First-principles data

Task: estimate the r2SCAN+rVV10 result for Sr6Cu3P5 (space group P42mc).
Answer: in-plane (ab) electron effective mass 1.2 m₀ and electron effective mass along [001] 0.49 m₀

Task: estimate the r2SCAN+U+rVV10 result for NiMn2I6 (space group C2/m).
Answer: electron effective mass along the b axis 1.4 m₀, electron effective mass along [001] 3.5 m₀ and conduction-band effective mass along the bc-plane normal 23 m₀

Task: estimate the r²SCAN result for Ba3OsO7 (space group P4/mbm).
Answer: in-plane (ab) electron effective mass 1.8 m₀ and electron effective mass along [001] 3.3 m₀

Task: estimate the r2SCAN+U result for CrTiV2O6 (space group R3).
Answer: in-plane (ab) electron effective mass 16 m₀

Task: estimate the r²SCAN result for ternary skutterudite Rh2Ge3Se3.
Answer: in-plane (ab) electron effective mass 1.2 m₀ and electron effective mass along [001] 1.2 m₀

Q: What does r²SCAN give for La3O3Cl (space group R-3)?
A: The in-plane (ab) electron effective mass is 2.0 m₀ and the electron effective mass along [001] is 15 m₀.

Task: estimate the r²SCAN result for rhombohedral Ca3SiO5 (space group R3m).
Answer: in-plane (ab) electron effective mass 0.53 m₀ and electron effective mass along [001] 0.56 m₀

Q: What does r²SCAN give for LiRhF6 (space group R-3)?
A: The in-plane (ab) electron effective mass is 30 m₀ and the electron effective mass along [001] is 16 m₀.

Task: estimate the r2SCAN+rVV10 result for InP (space group P42/mnm).
Answer: in-plane (ab) electron effective mass 0.10 m₀ and electron effective mass along [001] 0.091 m₀
When InP (F-43m) is measured, the electron mass is 0.077 m_e (at Γ).

Task: estimate the r²SCAN result for RbAu(SO4)2 (space group P-1).
Answer: m_e* at 16° from a 9.7 m₀ and conduction-band effective mass at 16° from the c axis 25 m₀

Task: estimate the r²SCAN result for KGdCuO3 (space group C2/m).
Answer: electron effective mass along the b axis 1.0 m₀ and m_n* at 4° to the bc-plane normal 38 m₀

Task: estimate the r²SCAN result for AgCuF3 (space group P-1).
Answer: m_n* at 42° to the bc-plane normal 3.5 m₀, electron effective mass m_e* (42° off the b-axis) 13 m₀ and electron effective mass along [001] 16 m₀

Task: estimate the r2SCAN+U result for Na3CrF6 (space group P21/c).
Answer: electron effective mass along the b axis 13 m₀, conduction-band effective mass at 10° from the c axis 17 m₀ and m_n* at 10° to the bc-plane normal 22 m₀

Q: What does r²SCAN give for La3NiAlS7 (space group P63)?
A: The in-plane (ab) electron effective mass is 10 m₀ and the electron effective mass along [001] is 3.5 m₀.

Task: estimate the r²SCAN result for CaSbF5 (space group Cc).
Answer: electron effective mass along the b axis 0.84 m₀, conduction-band effective mass at 7° from the c axis 1.1 m₀ and m_n* at 7° to the bc-plane normal 1.6 m₀

Task: estimate the r2SCAN+rVV10 result for SnTeS4 (space group P2/m).
Answer: m_n* at 5° to the bc-plane normal 0.32 m₀, electron effective mass along the b axis 0.53 m₀ and conduction-band effective mass at 5° from the c axis 0.68 m₀

Q: What does r²SCAN give for Na2GeO3 (space group Cmc21)?
A: The electron effective mass along [001] is 0.42 m₀, the electron effective mass along the b axis is 0.44 m₀ and the a-axis electron effective mass is 0.46 m₀.

Q: What does r2SCAN+rVV10 give for Sr17Ta10S42 (space group P1)?
A: The electron effective mass along a direction 5° from [111] is 5.6 m₀ and the electron effective mass along a direction 10° from [01−1] is 23 m₀.

Task: estimate the r²SCAN result for Li2O2 (space group Pnma).
Answer: electron effective mass along the b axis 0.28 m₀ and a-axis electron effective mass 15 m₀

Q: What does r2SCAN+rVV10 give for Rb3PmTb2Se6 (space group C2/m)?
A: The electron effective mass along the b axis is 0.46 m₀, the a-axis electron effective mass is 0.46 m₀ and the out-of-plane (⊥ ab) electron effective mass m* is 0.69 m₀.

Q: What does r2SCAN+rVV10 give for Ba3Ge4P6 (space group P21/m)?
A: The a-axis electron effective mass is 0.16 m₀, the out-of-plane (⊥ ab) electron effective mass m* is 1.2 m₀ and the electron effective mass along the b axis is 1.9 m₀.

Task: estimate the r2SCAN+rVV10 result for Ca3EuBi2O (space group I4mm).
Answer: in-plane (ab) electron effective mass 0.13 m₀ and electron effective mass along [001] 1.2 m₀

Task: estimate the r2SCAN+rVV10 result for Ba2CdBiSb (space group Cmc21).
Answer: electron effective mass along the b axis 0.15 m₀, electron effective mass along [001] 0.17 m₀ and a-axis electron effective mass 0.23 m₀

Q: What does r²SCAN give for Ba2YHO3 (space group P4/nmm)?
A: The in-plane (ab) electron effective mass is 0.57 m₀ and the electron effective mass along [001] is 7.8 m₀.

Q: What does r2SCAN+U give for Sr3Y2BiCu3FeO12 (space group Amm2)?
A: The a-axis electron effective mass is 0.71 m₀ and the electron effective mass along the b axis is 0.71 m₀.

Task: estimate the r2SCAN+rVV10 result for Sr2HfTe4 (space group Pbam).
Answer: electron effective mass along [001] 0.19 m₀, a-axis electron effective mass 1.9 m₀ and electron effective mass along the b axis 4.4 m₀

Task: estimate the r2SCAN+rVV10 result for CaIn2SnBr6 (space group R3).
Answer: in-plane (ab) electron effective mass 1.9 m₀ and electron effective mass along [001] 0.82 m₀

Q: What does r2SCAN+rVV10 give for BaCaMgAsP (space group Cmc21)?
A: The a-axis electron effective mass is 0.18 m₀, the electron effective mass along [001] is 0.73 m₀ and the electron effective mass along the b axis is 1.0 m₀.

Task: estimate the r2SCAN+rVV10 result for SrAg2RuCl8 (space group P-1).
Answer: effective electron mass m*_e (∥ [10−1]) 2.6 m₀ and conduction-band effective mass 26° off the ac-plane normal 8.8 m₀

Task: estimate the r2SCAN+U result for Ruddlesden-Popper K3Ni2F7.
Answer: in-plane (ab) electron effective mass 2.9 m₀

Task: estimate the r2SCAN+rVV10 result for Ac2NSeBr (space group C2/m).
Answer: electron effective mass along the b axis 0.30 m₀, m_e* at 16° from a 0.48 m₀ and m_e* at 16° from the ab-plane normal 0.85 m₀

Task: estimate the r2SCAN+U+rVV10 result for MnF5 (space group Pbcm).
Answer: electron effective mass along [001] 10 m₀, a-axis electron effective mass 25 m₀ and electron effective mass along the b axis 41 m₀